AlSn2Se5F (space group Cm) | r2SCAN+rVV10 | formation energy: -1.00 eV/atom
Zn2PN3 (space group P6_3mc) | r²SCAN | volume: 10.5 Å³/atom
Li6Ni3Fe5CrO15 (space group P-1) | r2SCAN+U | shear modulus: 90 GPa | Young's modulus: 225 GPa
ordered Sb2Te1.5Se1.5 (space group Cm) | r2SCAN+rVV10 | volume: 30.1 Å³/atom
ZnAuF3 (space group Pca2_1) | r²SCAN | density: 7.94 g/cm³ | energy above competing phases: 56 meV/atom | cohesive energy: 3.33 eV/atom
ScMo2N3 (space group Cmcm) | r²SCAN | magnetic moment: 0.00 μB/atom
Rb4AgCuAuF11 (space group P4_2/mmc) | r2SCAN+U (remark: the magnetic order is undecided) | magnetic moment: 0.06 μB/atom
CuAl2-type FeGe2 | GGA-PBEsol | bulk modulus: 149 GPa
Mn2In2O7 (space group Fd-3m) | r²SCAN | density: 6.53 g/cm³ | cohesive energy: 4.78 eV/atom
MoNSeO7 (space group P21) | r2SCAN+rVV10 | density: 3.78 g/cm³ | energy above competing phases: 51 meV/atom | cohesive energy: 4.43 eV/atom
ZrReSi (space group P-62m), (11-21)-oriented surface | RPBE | adsorption energy of O by RPBE: -1.91 eV
CsMg(BF4)3 (space group R3c) | r²SCAN | magnetic moment: 0.00 μB/atom
La2Ni (space group Pnma), nonmagnetic calculation | r²SCAN | volume: 26.9 Å³/atom
Mg5CBi2 (space group C2/m) | r2SCAN+rVV10 | formation energy: -0.15 eV/atom
KVO3 (space group Pbcm) | r²SCAN | density: 2.93 g/cm³ | energy above competing phases: -19 meV/atom | cohesive energy: 5.35 eV/atom [experiment: density = 2.9 g/cm³ (orthorhombic, directly measured)]
C54 TiSi2 (space group Fddd) | r²SCAN | formation energy: -0.52 eV/atom [experiment: formation enthalpy = -42.9 kcal/mol (orthorhombic)]
YCu2Si (space group Cmcm) | r²SCAN | computed band gap: 0.00 eV
Ca2GaSnN3 (space group P-1) | r²SCAN | computed band gap: 1.49 eV
Fe2In3GaO9 (space group Cmcm) | r2SCAN+U | bulk modulus: 191 GPa
Mg4(CN2)N2 (space group Pnma) | r²SCAN | magnetic moment: 0.00 μB/atom
Na4WO5 (space group P-1) | r²SCAN | shear modulus: 48 GPa | Young's modulus: 117 GPa
AuZn (space group P2_13) | r²SCAN | density: 13.72 g/cm³ | cohesive energy: 2.68 eV/atom | states at Fermi level: 0.268 per eV per atom
LaCo4Ru (space group Cmmm) | GGA-PBEsol | density: 9.14 g/cm³ | states at Fermi level: 1.75 per eV per atom
Re2Ru3Os2Ir5 (space group Pm) | r²SCAN | bulk modulus: 388 GPa
Cu2MnTe2 (space group P-3m1) | r²SCAN | density: 6.82 g/cm³ | cohesive energy: 3.29 eV/atom
Y2Cu2O5 (space group Pna2_1) | r2SCAN+U | bulk modulus: 130 GPa
Bi2O3 (space group P42) | DD-RSH-CAM with spin-orbit coupling | computed excess of the least direct gap over the band gap by DD-RSH-CAM: 0.45 eV
ZrTiVO6 (space group P2_1/c) | r2SCAN+U | formation energy: -3.19 eV/atom
CaCu3Re4O12 (space group Im-3) | r2SCAN+U, by a search for non-collinear orders | net moment with spins free to turn: 0.00 μB per formula unit
Y3VPd12 (space group Im-3m), (110)-oriented surface | r²SCAN | surface energy: 1.71 J/m2
Ti3CrGe8 (space group C222) | GGA-PBEsol (remark: the magnetic order is undecided) | magnetic moment: 0.09 μB/atom
TaOsIr (space group Imm2) | r²SCAN | volume: 15.3 Å³/atom